Calculations on the (100) surface of ZrPd2Au (I4/mmm) (4.0 Å film) with r2SCAN yield a density of electronic states g(E) within roughly 0.2 eV on either side of the Fermi level of 1.027 states/eV per atom.
Calculations on a neutral Al-on-Sb antisite (site 7 of 7) in Ga7AlAsSb7 (R3m) (48-atom cell) with r2SCANh yield a computed occupied-unoccupied gap of 0.000 eV.